Computed values

1. Ag2 F8 Sb1(001) slab (C2/m), 8.8-Å-thick slab: HSE06 ionization potential 8.23 eV